alpha-quartz O2Si, interstitial boron atom, minimum-energy configuration at every charge state; DFT (r2SCAN) (remark: not checked against measurements); E(+1/-1) - E_VBM: 3.85 eV; dε(+1/-1)/dP, referenced to the VBM: 32 meV/GPa; d[E_C − ε(+1/-1)]/dP: 61 meV/GPa